Simulation summary

KIBr [I4/mmm] | r²SCAN shifted to the HSE06 gap with spin–orbit coupling | refractive index at 589 nm (E ⊥ c) 1.69 | refractive index at 589 nm for light polarized along c 3.19
Hg$_{2}$Li$_{3}$SbO$_{6}$ [No. 12] | r²SCAN shifted to the HSE06 gap | index of refraction at 589 nm for light polarized perpendicular to the ab-plane 2.06 | refractive index along the a axis at 589 nm 2.17 | refractive index along the b axis at 589 nm 2.25
ZrSeSI$_{2}$ [No. 2] | r²SCAN+rVV10 shifted to the HSE06 gap | n at 589 nm along the indicatrix axis 46° from the crystallographic c axis 2.79 | principal refractive index at 589 nm (37° from b) 2.86 | real part of the refractive index at 589 nm with the electric field 27° off the a axis 2.98
FrBi2Cl7 [Cmmm] | r²SCAN shifted to the HSE06 gap with spin–orbit coupling | refractive index along the a axis at 589 nm 2.35 | refractive index along the b axis at 589 nm 2.52 | refractive index at 589 nm for light polarized along c 3.12
Ga$_{3}$CuP$_{2}$Se$_{2}$ [No. 115] | r²SCAN shifted to the HSE06 gap | refractive index at 589 nm (E ⊥ c) 3.22 | refractive index at 589 nm for light polarized along c 3.36
MoLiNaF$_{6}$ [No. 15] | r²SCAN+U shifted to the HSE06 gap | n at 589 nm along the indicatrix axis 33° from the crystallographic c axis 1.51 | real part of the refractive index at 589 nm with the electric field 33° off the a axis 1.56 | refractive index along the b axis at 589 nm 1.57
InLaBaO$_{4}$ [No. 14] | r²SCAN shifted to the HSE06 gap | n at 589 nm along the indicatrix axis 4° from the crystallographic c axis 2.03 | refractive index along the b axis at 589 nm 2.04 | index of refraction at 589 nm approximately perpendicular to the bc-plane 2.05
(H$_{3}$O)$_{2}$GeF$_{6}$·2H$_{2}$O [No. 14] | r²SCAN+rVV10 shifted to the HSE06 gap | refractive index along the b axis at 589 nm 1.40 | n at 589 nm along the indicatrix axis 3° from the crystallographic c axis 1.40 | index of refraction at 589 nm approximately perpendicular to the bc-plane 1.42